DFT results

Formula & Symmetry & Case & observed & Method & Remark & Result \\
\hline
lanthanum bismuth oxide (La3BiO3) & C2/m & - & - & r2SCAN & - & static ε_r 28.7 \\
BaMg3GeN4 & Cm & - & - & r2SCAN & - & peak electromechanical coupling k² of the shear thickness mode 1.2 %; maximum effective transverse piezoelectric coefficient e_31,f 0.49 C m⁻²; largest energy harvesting figure of merit e_31,f²/ε 1.8 GPa \\
Ca3Ni7B2 & R-3m & - & - & r2SCAN + SOC & The undoped crystal's own electrons and holes change the coefficient by 10 μV/K or more up to 10²¹ per cm³ at 300 K, up to 10²¹ at 600 K and up to 10²¹ at 900 K, and the second set's often at heavier doping and lower temperature too. Those values, of which some even have their sign reversed, hang on the overlap, and on giving electrons and holes the same relaxation time. r2SCAN can close a real gap. HSE06 gives these bands no gap & thermoelectric power of the undoped crystal at 300 K with density-of-states scattering 0 μV/K; thermoelectric power of the undoped crystal at 600 K with density-of-states scattering -9 μV/K; thermoelectric power of the undoped crystal at 900 K with density-of-states scattering -14 μV/K \\
KZn2(BO3)Cl2 & R32 & electron transport & - & HSE06 + SOC & - & 900 K Seebeck coefficient when doped to 1e+18 carriers per cubic centimeter -546 μV/K; 900 K Seebeck coefficient when doped to 1e+19 carriers per cubic centimeter -349 μV/K; 900 K Seebeck coefficient when doped to 1e+20 carriers per cubic centimeter -165 μV/K \\
Cs2Al2O(AsO4)2 & P-1 & electrons & - & HSE06 + SOC & - & 600 K Seebeck coefficient when doped to 1e+18 carriers per cubic centimeter -485 μV/K; 600 K Seebeck coefficient when doped to 1e+19 carriers per cubic centimeter -290 μV/K; 600 K Seebeck coefficient when doped to 1e+20 carriers per cubic centimeter -118 μV/K \\
BaSrAg2Se2F2 & P4mm & - & - & r2SCAN + SOC & - & intrinsic Seebeck coefficient at 900 K -485 μV/K \\
strontium iridium boride (SrIr2B2) & Fddd & positive charge carriers (holes) & - & HSE06 + SOC & - & max. power factor/τ (T = 300 K) 3.5 ×10¹⁰ W/(m K² s); max. power factor/τ (T = 600 K) 11 ×10¹⁰ W/(m K² s); max. power factor/τ (T = 900 K) 19 ×10¹⁰ W/(m K² s) \\
Ca5(AsO4)3F & P-1 & holes & - & r2SCAN + SOC & The holes are so heavy that they may hop rather than move in bands, which the calculation assumes & 300 K Seebeck coefficient when doped to 1e+18 carriers per cubic centimeter 766 μV/K; 300 K Seebeck coefficient when doped to 1e+19 carriers per cubic centimeter 568 μV/K; 300 K Seebeck coefficient when doped to 1e+20 carriers per cubic centimeter 371 μV/K; 300 K Seebeck coefficient when doped to 1e+21 carriers per cubic centimeter 185 μV/K \\
MoO(PO4) & P4/n & for T = 300 K & - & r2SCAN+U+rVV10 & - & cutoff frequency for 50% of the phonon heat transport 75 1/cm; cutoff frequency for 90% of the phonon heat transport 236 1/cm \\
barium cadmium uranium oxide (Ba2CdUO6) & Fm-3m & electron transport & - & r2SCAN + SOC & The undoped crystal's own electrons and holes change the coefficient by 10 μV/K or more up to 10¹⁹ per cm³ at 900 K, and the second set's often at heavier doping and lower temperature too. Those values, of which some even have their sign reversed, hang on the gap, and on giving electrons and holes the same relaxation time. r2SCAN usually makes a gap too narrow. HSE06 gives these bands a gap of 3.32 eV; The electrons are so heavy that they may hop rather than move in bands, which the calculation assumes & 300 K Seebeck coefficient when doped to 1e+18 carriers per cubic centimeter -807 μV/K; 300 K Seebeck coefficient when doped to 1e+19 carriers per cubic centimeter -609 μV/K; 300 K Seebeck coefficient when doped to 1e+20 carriers per cubic centimeter -410 μV/K; 300 K Seebeck coefficient when doped to 1e+21 carriers per cubic centimeter -205 μV/K \\
Ba3B6O11(OH)2 & Pc & for T = 300 K & - & r2SCAN & - & median speed of the phonons responsible for heat conduction along the hardest heat-flow direction 1.5 km s⁻¹; median lifetime of heat-carrying phonons along the direction of lowest thermal conductivity 6.2 ps \\
barium aluminum sulfide (BaAl4S7) & Pmn21 & - & - & r2SCAN & - & phonon free energy at 50 K 48 meV atom⁻¹; phonon free energy at 100 K 45 meV atom⁻¹; phonon free energy at 200 K 30 meV atom⁻¹; phonon free energy at 298 K 6 meV atom⁻¹; phonon free energy at 600 K -106 meV atom⁻¹; phonon free energy at 1000 K -312 meV atom⁻¹ \\
LaP2 (lanthanum diphosphide) & Cc & positive charge carriers (holes) & - & r2SCAN + SOC & The undoped crystal's own electrons and holes change the coefficient by 10 μV/K or more up to 10¹⁸ per cm³ at 600 K and up to 10¹⁹ at 900 K, and the second set's often at heavier doping and lower temperature too. Those values, of which some even have their sign reversed, hang on the gap, and on giving electrons and holes the same relaxation time. r2SCAN usually makes a gap too narrow. HSE06 gives these bands a gap of 1.02 eV & 300 K Seebeck coefficient when doped to 1e+18 carriers per cubic centimeter 459 μV/K; 300 K Seebeck coefficient when doped to 1e+19 carriers per cubic centimeter 265 μV/K; 300 K Seebeck coefficient when doped to 1e+20 carriers per cubic centimeter 104 μV/K; 300 K Seebeck coefficient when doped to 1e+21 carriers per cubic centimeter 32 μV/K \\
alpha-sodium ferrite & R-3m & - & - & r2SCAN+U & - & rms vibrational amplitude of sodium along a single axis at T = 0 K 0.058 Å; rms vibrational amplitude of iron along a single axis at T = 0 K 0.039 Å; rms vibrational amplitude of oxygen along a single axis at T = 0 K 0.053 Å \\
sodium indium chloride (Na3InCl6) & P-31c & for T = 300 K & - & r2SCAN+rVV10 & - & frequency below which phonons contribute 50% of κ_L in 100 nm grains 32 1/cm; frequency below which phonons contribute 90% of κ_L in 100 nm grains 123 1/cm \\
K2CoCr4O14·2H2O & P-1 & - & - & r2SCAN+U and HSE06 & - & frequency of the most intense IR-active phonon 744 1/cm; absolute infrared intensity of the most intense band 4084 km/mol; sum of infrared (IR) band intensities 16581 km/mol; highest infrared-active longitudinal optical mode frequency 3579 1/cm \\
TeO3 & R-3c & at 300 K & - & r2SCAN & - & third-order anharmonic force in classically sampled thermal configurations as a percent of the harmonic force 13; percentage contribution of four-phonon processes to the scattering of heat-carrying phonons 2; coherence contribution to lattice thermal conductivity in percent 1 \\
Gd3CuGeS7 & P63 & for T = 300 K & - & r2SCAN & - & Λ_median of heat-carrying phonons 52 nm; median group velocity v_g of the heat carriers 2.4 km s⁻¹; median phonon lifetime (heat-carrying modes) 16 ps \\
Na3SmBr6 & R-3 & - & - & r2SCAN+rVV10 & without LO-TO splitting & highest phonon wavenumber at q = 0 (without LO–TO splitting) 181 1/cm \\
C4H3AgN2O & P21/c & - & - & r2SCAN+rVV10 & - & O a-axis RMS displacement at 298 K 0.179 Å; O rms displacement from equilibrium along b, ⟨u_b²⟩^(1/2), at 298 K 0.167 Å; r.m.s. amplitude of thermal vibration of O along the c-axis at T = 298 K 0.125 Å; N a-axis RMS displacement at 298 K 0.134 Å; N rms displacement from equilibrium along b, ⟨u_b²⟩^(1/2), at 298 K 0.138 Å; r.m.s. amplitude of thermal vibration of N along the c-axis at T = 298 K 0.106 Å \\
YCuSnSe2S & Cmcm & holes & - & HSE06 + SOC & - & (S²σ/τ)_max at T = 300 K subject to abs(S) ≥ 100 μV/K 15 ×10¹⁰ W/(m K² s) \\
Sr4MgFe2O6S2 & P-4m2 & for T = 600 K & - & r2SCAN & - & median speed of the phonons responsible for heat conduction along the hardest heat-flow direction 2.1 km s⁻¹; median lifetime of heat-carrying phonons along the direction of lowest thermal conductivity 10 ps \\
quartz-type boron arsenate & - & - & BAsO4 (I-4): refractive index 1.681 (at 589 nm, in the basal plane), refractive index 1.69 (at 589 nm, along c) & r2SCAN & - & n_o 1.740; n (E ∥ c) 1.775 \\
FePdTeO6 & P42nm & - & - & PBEsol+U & - & elastic stiffness C11 198 GPa; elastic stiffness C12 148 GPa; elastic stiffness C13 166 GPa; elastic stiffness C33 350 GPa; elastic stiffness C44 77.0 GPa; elastic stiffness C66 123 GPa \\
magnesium tin oxide (MgSn2O3) & Pnma & for T = 600 K & - & r2SCAN & - & phononic part of the thermal conductivity for heat flow along the crystallographic a axis 1.5 W m-1 K-1; κ_lat (b axis) 3.0 W m-1 K-1; lattice thermal conductivity along the c axis 1.6 W m-1 K-1 \\
GeB2O3F2 & P31m & - & - & r2SCAN+rVV10 & - & formation energy per atom -2.47 eV/atom \\
strontium yttrium iron oxide (Sr2YFeO5) & Cmc21 & for T = 300 K & - & r2SCAN+U & - & phonon thermal conductivity in the a direction inside one 100 nm grain 4.5 W m-1 K-1; lattice contribution to the thermal conductivity along b within one grain of size 100 nm 2.2 W m-1 K-1; intragrain lattice thermal conductivity along c for a grain size of 100 nm 1.9 W m-1 K-1 \\
Tl2PtBr2Cl4 & I4/mmm & - & - & r2SCAN+rVV10 & - & rms vibrational amplitude of thallium along a single axis at T = 298 K 0.193 Å; rms vibrational amplitude of platinum along a single axis at T = 298 K 0.109 Å; rms vibrational amplitude of bromine along a single axis at T = 298 K 0.154 Å; rms vibrational amplitude of chlorine along a single axis at T = 298 K 0.169 Å \\
EuClF (europium(II) chloride fluoride) & P4/nmm & for T = 300 K & - & r2SCAN & - & third-order anharmonic force in classically sampled thermal configurations as a percent of the harmonic force 20; percentage contribution of four-phonon processes to the scattering of heat-carrying phonons 8; coherence contribution to lattice thermal conductivity in percent 3 \\
silver copper fluoride (AgCuF6) & R-3 & for T = 300 K & - & r2SCAN & - & phonon thermal conductivity in the a direction inside one 100 nm grain 5.7 W m-1 K-1; lattice contribution to the thermal conductivity along b within one grain of size 100 nm 5.7 W m-1 K-1; intragrain lattice thermal conductivity along c for a grain size of 100 nm 8.3 W m-1 K-1 \\
NaCd4P3 & R-3m & - & - & r2SCAN & - & static ε_r 37.7 \\
rock-salt ScN & Fm-3m & - & - & r2SCAN + SOC & The undoped crystal's own electrons and holes change the coefficient by 10 μV/K or more up to 10¹⁹ per cm³ at 600 K and up to 10²⁰ at 900 K, and the second set's often at heavier doping and lower temperature too. Those values, of which some even have their sign reversed, hang on the gap, and on giving electrons and holes the same relaxation time. r2SCAN usually makes a gap too narrow. HSE06 gives these bands a gap of 0.91 eV & undoped conductivity σ divided by scattering time τ at 300 K 0.0064 ×10¹⁸ per Ω m s; undoped conductivity σ divided by scattering time τ at 600 K 0.41 ×10¹⁸ per Ω m s; undoped conductivity σ divided by scattering time τ at 900 K 2.1 ×10¹⁸ per Ω m s \\